According to r2SCAN+rVV10, HfCl4 adsorbed on a full inhibitor layer of diethyl disulfide (bound by Et2S2 → 2 C2H5S*; 2.5 per nm²), less one molecule per cell, on bare Ru(0001) (1.57 nm² cell) has a d$_{min}$(Cl_molecule–Ru_surface) of 2.51 Å, a d$_{min}$(Hf_molecule–Ru_surface) of 2.54 Å, a precursor Hf height above the top non-hydrogen atom of the undisturbed layer of -1.7 Å and an adsorbate net charge from Bader analysis of -0.53 e.